Q: What does HSE06 on r2SCAN geometries give for an O atom (bonded to 2 In, 1 Ga and 1 Zn; 3.87 Å from the defect) at interstitial H (charge -1; as a hydroxyl; nearest metals Ga at 2.4 Å, In at 2.6 Å, Ga at 2.7 Å, Zn at 2.8 Å and In at 3.3 Å) in am-InGaZnO4 (remark: such values missed their lab check; a learned potential made the glass; it may ionize in a larger cell; metals trap two of the electrons, and in HSE06 such forms are almost never as stable as charge +1; the sign means little, as η is near 1)?
A: The C_Q(¹⁷O) is 2.12 MHz.